Calculated properties

Q: What does r2SCAN+rVV10 give for Cl6 Pb4 S1 (Imm2)?
A: The mass density is 6.11 g/cm³, the signed distance to the hull of all other phases (positive above) is 26 meV/atom and the cohesive energy is 3.42 eV per atom.
As measured, it has a density of 6.1 g/cm³ (orthorhombic, calculated from X-ray cell).

Task: estimate the r2SCAN+rVV10 result for γ-Na2BeF4 (Pnma).
Answer: mass density 2.58 g/cm³, signed distance to the hull of all other phases (positive above) -25 meV/atom and cohesive energy 4.66 eV per atom
Measurements on Na2BeF4 (Pnma) find a density of 2.47 g/cm³ (orthorhombic, 298 K).

Task: estimate the DFT-r2SCAN result for the Ti-Mo-Sn compound Ti2MoSn (Fm-3m).
Answer: mass density 7.55 g/cm³, signed distance to the hull of all other phases (positive above) 93 meV/atom and electronic DOS g(E_F) 0.32 per eV per atom

Q: What does DFT-r2SCAN give for the niobium iron boride NbFeB (P-62m)?
A: The mass density is 7.94 g/cm³, the signed distance to the hull of all other phases (positive above) is 62 meV/atom, the cohesive energy is 6.27 eV per atom and the electronic DOS g(E_F) is 0.40 per eV per atom.